DFT results

PBEsol predicts that the (100) surface of tungsten cobalt platinum phosphide W<sub>2</sub>CoPtP<sub>2</sub> (space group Pmn2<sub>1</sub>) (7.9 Å thin film) has a DOS within ~0.2 eV of E<sub>F</sub> of 0.787 states/eV per atom.
PBEsol gives the (110) surface of L21 Co<sub>2</sub>FeAl (4.0 Å thin film) a DOS within ~0.2 eV of E<sub>F</sub> of 1.054 states/eV per atom, an electron spin polarization in an energy window around E<sub>F</sub> of -49.99 % and a maximum site-projected spin moment of 2.600 μB.
PBE predicts that the (111) surface of Rb<sub>2</sub>SbCl<sub>6</sub> (space group Fm-3m) (17.5 Å thin film) has a DOS within ~0.2 eV of E<sub>F</sub> of 0.365 states/eV per atom.
BLYP predicts that the W-Mo compound W<sub>2</sub>Mo (space group I4/mmm) has a DOS within ~0.2 eV of E<sub>F</sub> of 0.536 states/eV per atom.
PBE predicts that the Ni-Au-Sn compound Ni<sub>2</sub>AuSn (space group Fm-3m) has a DOS within ~0.2 eV of E<sub>F</sub> of 0.519 states/eV per atom and a Fermi velocity averaged over the Fermi surface of 6.783 10⁵ m/s.
PBEsol predicts that the niobium tin sulfide Nb<sub>2</sub>SnS (space group Imm2) has a DOS within ~0.2 eV of E<sub>F</sub> of 0.420 states/eV per atom and a Fermi velocity averaged over the Fermi surface of 3.427 10⁵ m/s.
r2SCAN predicts that the (10-11) surface of AlB2-type niobium diboride (space group P6/mmm) (8.3 Å thin film) has a DOS within ~0.2 eV of E<sub>F</sub> of 0.232 states/eV per atom.
PBEsol gives the (010) surface of W-Mn compound WMn (space group Cmm2) (6.4 Å thin film) a DOS within ~0.2 eV of E<sub>F</sub> of 1.222 states/eV per atom, an electron spin polarization in an energy window around E<sub>F</sub> of 17.43 % and a maximum site-projected spin moment of 1.784 μB.
vdW-DF-C09 predicts that a two-dimensional crystal of 1T-cobalt ditelluride (N = 2 layers) has a DOS within ~0.2 eV of E<sub>F</sub> of 0.661 states/eV per atom.
LDA predicts that arsenic (As) (space group Cmce) has a DOS within ~0.2 eV of E<sub>F</sub> of 0.040 states/eV per atom.
PBEsol gives the (10-10) surface of Mn-Cu compound MnCu (space group R-3m) (3.5 Å thin film) (remark: doubtful) a DOS within ~0.2 eV of E<sub>F</sub> of 1.770 states/eV per atom.
PBE gives NaCl-type indium monoarsenide a DOS within ~0.2 eV of E<sub>F</sub> of 0.598 states/eV per atom and a Fermi velocity averaged over the Fermi surface of 8.066 10⁵ m/s.
PBEsol gives the (110) surface of ordered Hf<sub>0.5</sub>Ti<sub>0.5</sub>GeSi (space group F222) (6.4 Å thin film) a DOS within ~0.2 eV of E<sub>F</sub> of 0.478 states/eV per atom.
PBEsol predicts that the (110) surface of YPbPS (space group P4/mmm) (11.6 Å film) (remark: doubtful) has a DOS within ~0.2 eV of E<sub>F</sub> of 0.073 states/eV per atom.
revPBE gives the (110) surface of Cu-Al compound CuAl (space group P4/mmm) (8.2 Å thin film) a DOS within ~0.2 eV of E<sub>F</sub> of 0.384 states/eV per atom.
LDA gives the titanium iridium silicide TiIrSi<sub>2</sub> (space group P2<sub>1</sub>/m) a DOS within ~0.2 eV of E<sub>F</sub> of 0.544 states/eV per atom.